Computed values

Formula & Space group & Method & Shear modulus (Hill average) [GPa] & Young's modulus (Hill average) [GPa] & Highest zone-centre vibration of the computed cell [cm⁻¹] & Poisson's ratio (Hill average) & Longitudinal speed of sound in a polycrystal [km/s] & Transverse speed of sound in a polycrystal [km/s] \\
\hline
InNaRbKF$_{6}$ & F$\bar{4}$3m, cubic & PBEsol+D3 & 25.59 & 65.69 & 517.4 & 0.284 & 4.610 & 2.534 \\